compound, case, theory, mean bond length from Sr to the ligand's phosphoryl O [Å], mean bond length from Sr to water [Å], number of hydrogen bonds donated to the outer waters, number of hydrogen bonds accepted from the outer waters
[Sr(C2H7O7P2)(H2O)6]⁺ in aqueous solution, "square antiprismatic, singlet, ligand bound by 2 phosphoryl O, protonated at alcohol O and phosphoryl O ×3; ligand, in any protonation state: 1-hydroxyethane-1,1-diphosphonate", B3LYP-D4/C-PCM with 12 explicit outer waters, 2.553, 2.673, 10, 7